Simulation summary

| formula | space group | case | method | remark | pair interaction energy (negative = attractive) [eV] |
|---|---|---|---|---|---|
| Sn4Si2Ge5N | Amm2 | far pair | DFT (r2SCAN) | doubtful: the cells may differ in a second way, such as a distortion that only some of them made, so their differences needn't come from the stated change | 0.094 |